DFT results

formula & case & functional & remark & result \\
\hline
amorphous InGaZnO4 (cooled at 270 K/ps) & In atom (bonded to 6 O at 2.15 to 2.27 Å), defect-free, quenched sample 4 & r²SCAN with semicore states & such values missed their lab check, which had only other elements; a learned potential made the glass & ¹¹⁵In nuclear quadrupole coupling constant (C_Q) 169 MHz \\
amorphous In-Ga oxide (In:Ga = 3:1) & In atom (with a share of the trapped electrons; neighbours O at 2.06, 2.13, 2.23 and 2.27 Å; nearest metal In at 2.71 Å; 2.03 Å from the defect) at an O vacancy holding one H (charge -1; as H on metal; the missing O was bonded to 2 In and 1 Ga; nearest metals In at 2.0 Å, In at 2.0 Å, In at 3.4 Å, In at 3.4 Å and In at 3.5 Å) & LAK on r²SCAN geometries & such values missed their lab check, which had only other elements; a learned potential made the glass; metals trap two of the electrons, and in HSE06 such forms are almost never as stable as charge +1 & ¹¹⁵In nuclear quadrupole coupling constant (C_Q) 323 MHz; asymmetry parameter η of the electric field gradient tensor 0.85 \\